Ge(100)-(2×1):H,SH in which every dimer carries one SH and one H and every SH sits on the same side of the row, etch step (*Ge)2(*GeH)Ge(SH) + HF(g) + H2O(g) → (*Ge)(*GeH)GeF(SH) + *GeH + H2O(g) (HF breaking the Ge-Ge back bond, with H2O as the proton's relay), at the site Ge, initially S at 2.26 Å and Ge at 2.45, 2.46, 2.50 Å, surface cell of 1.28 nm² / RPBE//r²SCAN+rVV10 (remark: r2SCAN+rVV10 missed its lab check on barriers) / energy barrier from the adsorbed state 2.17 eV / transition-state energy relative to the separated reactants 1.75 eV / reverse activation energy from the adsorbed products 0.91 eV
(001)-oriented Si with an otherwise Cl-saturated 2×1 surface reconstruction, reaction Si2Cl6(g) → Si2Cl5* + Cl* (dissociative adsorption) at the two atoms of one dimer (bare Si and bare Si), A_cell = 2.36 nm² / rev-vdW-DF2//r²SCAN+rVV10 (remark: r2SCAN+rVV10 missed its lab check on barriers) / reaction barrier with respect to the adsorbed initial state 0.50 eV / transition-state energy relative to the separated reactants -0.21 eV / barrier ΔE‡ to the back reaction 1.86 eV / overall ΔE‡ (greatest rise from any state to any that follows it) 0.50 eV
α-cristobalite SiO2(101) slab with 4.9 single Si–OH groups per square nanometer of surface, reaction Mg-O-H* + TiCl4 → Mg-O-TiCl3* + HCl (next cycle's ligand exchange; following O-H* + MgCp2 → O-Mg(C5H5)* + CpH and then O-Mg(C5H5)* + H2O → O-Mg(OH)* + CpH; the grafted Mg is bonded to two O and one OH of the surface), A_cell = 1.63 nm² / r²SCAN+rVV10 (remark: this method missed its lab check on barriers; other bonds change too; the reference surface relaxed to a lower form; the starting fragment isn't quite the equation's) / reaction barrier with respect to the adsorbed initial state 0.79 eV / overall Ea (max. rise from any state to a later state, incl. desorption) 0.92 eV
β-Si3N4(0001) with NH2 at 6.0 × 10¹⁴ cm⁻² and NH at 6.0 × 10¹⁴ cm⁻², reaction N-GaEt2* + NH3 + NH3 → N-GaEt(NH2)* + C2H6 + NH3 (co-reactant's ligand exchange; following N-H* + GaEt3 → N-GaEt2* + C2H6; the grafted Ga is bonded to one N and one NH2 of the surface), A_cell = 1.50 nm² / r²SCAN+rVV10 (remark: this method missed its lab check on barriers) / reaction barrier with respect to the adsorbed initial state 1.74 eV / transition-state energy relative to the separated reactants 0.91 eV / reverse activation energy relative to the adsorbed products 1.74 eV